[DFT (r2SCAN)] monoclinic Ga2O3, H at an interstitial site next to H at an interstitial site, charge 0, atom: Ga with 6 O at 1.93 to 2.05 Å, 2.4 Å from the defect: ground-state q_Bader(Ga) = 1.99 e, Δq_Bader(Ga) relative to the pristine bulk = -0.01 e
[DFT (r2SCAN)] monoclinic InGaZnO4 (No. 10), Al at the Zn position next to F at an interstitial site, net charge 0, row-wise ordering of Ga and Zn atoms: net Bader charge of one gallium atom located 3.8 Å from the centre of the defect = 1.92 e, net Bader charge of one oxygen atom located 4.2 Å from the centre of the defect = -1.32 e, net Bader charge of one oxygen atom located 5.4 Å from the centre of the defect = -1.31 e